Simulation summary

Within r²SCAN, CsCl-type FNa is found to have a volumetric heat capacity at 298 K in the harmonic approximation (r2SCAN) of 3.46 MJ/(m³·K).
NiO4S (Cmcm, No. 63) was studied in derived from harmonic phonons (r²SCAN, with PBEsol+U's Born charges), where its volumetric heat capacity at 298 K in the harmonic approximation (r2SCAN) equals 2.5 MJ/(m³·K).
Within r²SCAN, harmonic, N2TiV (R-3m, No. 166) is found to have a volumetric heat capacity at 298 K in the harmonic approximation (r2SCAN) of 3.27 MJ/(m³·K).